DFT results

Compound, Symmetry, System, Functional, Remark, Result
Ti₃C₂Si, No. 194, "Mo at the Si position, substitution level 1/8", HSE, -, density of states within about 0.4 eV of the Fermi level 0.284 states/eV per atom
Ga₃AlN₂P₂(112̄0) surface, No. 160, film thickness 7.0 Å, GGA-PBEsol, -, electron affinity 4.38 eV
Sr₃TaN₃, No. 63, -, HSE, doubtful, hole mass (harmonic mean over directions) 1.098 m_e
Pt₃Pd₃Ge₂Si, No. 143, "neutral Ge vacancy (3-fold site), 27-atom supercell", optB88-vdW, -, density of states within about 0.4 eV of the Fermi level 0.368 states/eV per atom
MgTi₂Nb, No. 123, "vanadium at the Ti position, substitution level 1/16", r²SCAN+SOC, doubtful: it includes the strain energy of another functional's geometry, substitution energy 0.27 eV
D03 Fe₃Ga, -, "Hg at the Ga position, substitution level 1/8", MACE-MPA-0 (machine-learned potential), -, substitution energy 2.11 eV
HC₂N₃(110) surface, No. 36, film thickness 7.7 Å, GGA-PBEsol, -, surface energy 0.40 J/m²
Ba₂PtSi, No. 160, "neutral Si vacancy, 28-atom supercell", r²SCAN, -, density of states within about 0.4 eV of the Fermi level 0.755 states/eV per atom
Hf2PdNi9, P4/mmm, "neutral Pd vacancy, 48-atom cell", r²SCAN, doubtful, net spin moment of the cell 9.675 μB
PbCdSn₂Se₂S₂, No. 12, -, r²SCAN, -, volume 25.7 Å³ per atom
SrLaFeSnO₆, No. 7, "Zn at the Fe position, substitution level 1/4", r²SCAN+rVV10, not the ground state; doubtful: it includes the strain energy of another functional's geometry, substitution energy 1.33 eV
Zr6N2O, Pnnm, "(001) surface, 19.5 Å film", HISS, -, calculated band gap 0.00 eV